formula	space group	method	energy of mixing from GeC and SnC in the P42/mnm structure [meV/atom]
SnGeC₂	Cmmm	AM05	38.21